Simulation summary

At the DFT (r2SCAN) level, the (210) surface of FeNiAs6 (space group Pn-3) (no spin) shows a surface energy γ of 1.23 J/m^2.

At the DFT (r2SCAN) level, the (101) surface of Mg2RhPdIn2 (space group P-4m2) shows a surface energy γ of 1.18 J/m^2.

At the DFT (r2SCAN) level, the PtCo3Fe8 (112) surface (space group I4/mmm) shows a surface energy γ of 2.60 J/m^2.

According to r²SCAN+rVV10, the IrTe3 (001) surface (space group P2_1/c) has a surface energy γ of 0.70 J/m^2.

According to DFT (r2SCAN), the (201) surface of WRu (space group P4/mmm) has a surface energy γ of 2.99 J/m^2.

According to r²SCAN+rVV10, the Bi2PbO4 (0001) surface (space group R-3m) has a surface energy γ of 0.17 J/m^2.

According to r²SCAN+rVV10, the Sc2NaPS2 (01-15) surface (space group R-3m) has a surface energy γ of 0.83 J/m^2.

At the DFT (r2SCAN) level, the AlCu7 (331) surface (space group Fm-3m) shows a surface energy γ of 1.77 J/m^2.

According to DFT (r2SCAN), the (010) surface of KFeS2 (space group Pbca) (remark: may be polar) has a surface energy γ of 0.54 J/m^2.

According to DFT (r2SCAN), the Ti2PoO6 (010) surface (space group Pnma) has a surface energy γ of 0.76 J/m^2.

According to r²SCAN+rVV10, the Hg2CsCl5 (110) surface (space group P2_1/m) has a surface energy γ of 0.21 J/m^2.

At the DFT (r2SCAN) level, the SnZnOs4Ta2 (102) surface (space group P4/mmm) shows a surface energy γ of 2.79 J/m^2.

According to DFT (r2SCAN), the GaInAu2Te4 (105) surface (space group I-4) has a surface energy γ of 0.19 J/m^2.

At the r²SCAN+rVV10 level, the NbTlI3Br3 (02-21) surface (space group R3) shows a surface energy γ of 0.19 J/m^2.

At the r²SCAN+rVV10 level, the SnInAgSe4 (001) surface (space group I-4) (remark: may be polar) shows a surface energy γ of 0.48 J/m^2.

According to r²SCAN+U, the (11-26) surface of BaHfSe3 (space group P63/mmc) (remark: perhaps lowered by a distortion) has a surface energy γ of 0.49 J/m^2.

At the r²SCAN+rVV10 level, the (11-20) surface of InBi2 (space group P-3m1) shows a surface energy γ of 0.49 J/m^2.

According to r²SCAN+rVV10, the (210) surface of Sb4O4BrF3 (space group P-1) has a surface energy γ of 0.22 J/m^2.

According to DFT (r2SCAN), the Th2NaSi6N11 (110) surface (space group P4bm) has a surface energy γ of 1.78 J/m^2.

At the DFT (r2SCAN) level, the Pd4Fe (231) surface (space group I4/m) shows a surface energy γ of 1.71 J/m^2.

At the DFT (r2SCAN) level, the (111) surface of Cs4Hg3ZnIn4Te12 (space group C2/c) shows a surface energy γ of 0.26 J/m^2.

According to r²SCAN+rVV10, the W4Ga3CoY4O24 (3-10) surface (space group P1) (ISPIN = 1) (remark: may be polar) has a surface energy γ of 1.46 J/m^2.

According to DFT (r2SCAN), the C15 Bi2K (311) surface has a surface energy γ of 0.23 J/m^2.

At the r²SCAN+rVV10 level, the (010) surface of KNaMg2H2F4 (space group Immm) shows a surface energy γ of 0.63 J/m^2.

At the DFT (r2SCAN) level, the defect chalcopyrite Ga2MnS4 (121) surface shows a surface energy γ of 0.59 J/m^2.

According to DFT (r2SCAN), the hR24-WB3 (10-11) surface has a surface energy γ of 2.89 J/m^2.

According to r²SCAN+rVV10, the (110) surface of Ca2AlGeO6 (space group Fm-3m) has a surface energy γ of 1.69 J/m^2.

At the r²SCAN+rVV10 level, the KCs2SbF6 (100) surface (space group I4/m) shows a surface energy γ of 0.10 J/m^2.

At the r²SCAN+rVV10 level, the SmNdO3 (11-20) surface (space group R-3) shows a surface energy γ of 1.34 J/m^2.

At the DFT (r2SCAN) level, the (10-10) surface of wurtzite BeO (space group P63mc) shows a surface energy γ of 1.57 J/m^2.

At the DFT (r2SCAN) level, the V3N (110) surface (space group C222_1) shows a surface energy γ of 2.83 J/m^2.

At the r²SCAN+rVV10 level, the (100) surface of Sn3TeS6 (space group C2) shows a surface energy γ of 0.44 J/m^2.